{"formula": "Ce_Zn-doped MgZnO2 (Pmc21) at 12.5% site fraction, 2.6×10²¹ Ce/cm³", "case": "long-range-ordered alloy, regularly spaced neutral dopants, constrained to the pristine r2SCAN cell, no SO coupling", "xc": "LAK on r2SCAN geometries", "remark": "not checked against measurements", "spin magnetic moment per dopant atom [Bohr magnetons]": 1.15, "local spin moment m_Ce [Bohr magnetons]": 1.05, "magnetic moment on the atoms neighboring Ce [Bohr magnetons]": -0.04}
{"formula": "2H-phase MoTe2 (P63/mmc) with 12.5% substitution of Re for Mo (dopant density 1.6×10²¹ cm⁻³)", "case": "bulk layered crystal, periodic neutral dopants, undoped r2SCAN+rVV10 lattice, site symmetry mm2, no SOC", "xc": "HSE06 on r2SCAN+rVV10 geometries", "remark": "not checked against measurements; another form is close in energy, and other methods may prefer it", "spin magnetic moment per dopant atom [Bohr magnetons]": 1, "local spin moment m_Re [Bohr magnetons]": 0.44, "magnetic moment on the atoms neighboring Re [Bohr magnetons]": -0.05}
{"formula": "α-Ga2O3 (R-3c) with Ce on 3.12% of the Ga sites (1.3×10²¹ cm⁻³)", "case": "periodic array of neutral dopants, at the undoped r2SCAN lattice, no spin-orbit coupling", "xc": "HSE06 on r2SCAN geometries", "remark": "not checked against measurements", "spin magnetic moment per dopant atom [Bohr magnetons]": 1, "local spin moment m_Ce [Bohr magnetons]": 0.93, "magnetic moment on the atoms neighboring Ce [Bohr magnetons]": -0.02}
{"formula": "rhombohedral InGaZnO4 (R3m) with Ce substituting for 11.1% of the In (1.4×10²¹ dopants per cm³)", "case": "layered Ga/Zn ordering, periodically repeated neutral impurities, r2SCAN lattice of the pure host crystal, spin-orbit coupling not included", "xc": "TASK on r2SCAN geometries", "remark": "not checked against measurements; dopant states pin the Fermi level, so the carrier count is an estimate", "spin magnetic moment per dopant atom [Bohr magnetons]": 0.81, "local spin moment m_Ce [Bohr magnetons]": 0.78, "magnetic moment on the atoms neighboring Ce [Bohr magnetons]": -0.05}
{"formula": "hexagonal SiC (4H, P6₃mc) containing 7.6×10²⁰ Cd atoms/cm³ in place of 1.56% of the C atoms", "case": "neutral dopant in a periodic supercell, hexagonal site with 4 Si neighbors, undoped r2SCAN lattice parameters, 3m site symmetry, without SOC", "xc": "HSE06 on r2SCAN geometries", "remark": "not checked against measurements", "spin magnetic moment per dopant atom [Bohr magnetons]": 2, "local spin moment m_Cd [Bohr magnetons]": 0.41, "magnetic moment on the atoms neighboring Cd [Bohr magnetons]": 0.44}
{"formula": "In2O3 (Ia-3) doped with cerium to 9.5×10²⁰ cm⁻³ (3.12% of the indium sites)", "case": "neutral impurity under periodic boundary conditions, site surrounded by 6 O, site-symmetry group 2, cell held at the undoped r2SCAN lattice, without spin-orbit coupling", "xc": "DFT (r2SCAN)", "remark": "not checked against measurements; another form is close in energy, and other methods may prefer it; dopant states pin the Fermi level, so the carrier count is an estimate", "spin magnetic moment per dopant atom [Bohr magnetons]": -0.48, "local spin moment m_Ce [Bohr magnetons]": -0.47, "magnetic moment on the atoms neighboring Ce [Bohr magnetons]": 0.04}
{"formula": "2H-WSe2:Re (P63/mmc, [Re] = 3.2×10²⁰ cm⁻³, 2% of W sites)", "case": "bulk layered crystal, periodic neutral dopants, undoped r2SCAN+rVV10 lattice, site symmetry mm2, no SOC", "xc": "TASK on r2SCAN+rVV10 geometries", "remark": "not checked against measurements; another form is close in energy, and other methods may prefer it", "spin magnetic moment per dopant atom [Bohr magnetons]": 1, "local spin moment m_Re [Bohr magnetons]": 0.54, "magnetic moment on the atoms neighboring Re [Bohr magnetons]": 0.04}
{"formula": "GaN (space group P63mc) with 1.39% Pb occupancy of the Ga sites (6.1×10²⁰ Pb atoms per cm³)", "case": "periodic neutral impurities, r2SCAN lattice of the undoped host, spin-orbit coupling neglected", "xc": "TASK on r2SCAN geometries", "remark": "not checked against measurements", "spin magnetic moment per dopant atom [Bohr magnetons]": 1, "local spin moment m_Pb [Bohr magnetons]": 0.23, "magnetic moment on the atoms neighboring Pb [Bohr magnetons]": 0.64}